DFT results

GW (G0W0@r²SCAN) run on SnGeO3 (R-3, No. 148) finished: calculated Eg = 3.53 eV
DFT (PBEsol) run on ZnAl2SnN4 (I-42m, No. 121) finished: θD from elastic constants = 603.0 K
EAM (force field) run on MgAgAl (Cmcm, No. 63) finished: cell volume per atom = 19.7 Å³/atom
DFT (PBEsol) run on Rb4HCl3 (Cmmm, No. 65), under 6 GPa pressure finished: calculated Eg = 3.85 eV